First-principles data

r²SCAN + Boltzmann transport predicts that rhombohedral Y2Rh3Ge (R-3m) (remark: this method missed its lab check) has an electron mean free path λ along a at 295 K, from the ρλ product and the phonon-limited resistivity of 5.00 nm, an electron mean free path in the c direction at 295 K, as the ρλ product over the electron-phonon resistivity of 5.05 nm, a current-weighted average electronic mean free path in the a direction at 295 K of 5.90 nm and a current-weighted electron mean free path along the c axis at 295 K of 5.41 nm. PBE0-D3(BJ)//ωB97X-D3(BJ) predicts that the gas-phase dissociative ionization e⁻ + V(OiPr) → V⁺ + OiPr + 2 e⁻ (remark: not checked against measurements) has a thermochemical threshold at 0 K of 10.57 eV. r²SCAN ΔSCF on r²SCAN+rVV10 geometries gives an O atom (in CH2O2; bonded to H and C; donating an H bond to O) of reacted HCOOH (turned into C2H5O2 (with CH3 from the slab, on Si)) on amorphous SiO2 with 2.1 OSiMe3 and 2.1 OH per nm² (coverage 0.69 per nm²) (remark: its lab check passed, but had no case like this; one small patch, and a learned potential made the glass; the surface is metastable, as it has a lower form; other products may be lower) an O 1s binding energy (referenced to the vacuum level of the adsorbate-free surface, calibrated to one measured line) of 537.40 eV, a XPS chemical shift of O 1s from the substrate component of -0.19 eV, an initial-state contribution to the O 1s core-level shift relative to the substrate peak of -0.79 eV and an O 1s core-level shift from the substrate line (final-state part only) of 0.60 eV. r²SCAN+rVV10 predicts that the reaction MoO2Cl2 → MoO2Cl* + Cl* at a full inhibitor layer of pyrrole (bound by pyrrole → C4H4N* + ½ H2; 4.6 per nm²), less one molecule per cell, on clean Mo(110) (A = 1.54 nm² per cell) (remark: not checked against measurements; from a constrained structure, not a true saddle; the inhibitors move aside, over an unknown barrier) has an apparent barrier (transition state vs. separated reactants) of -2.37 eV and an energy barrier with respect to the adsorbed state of 2.15 eV.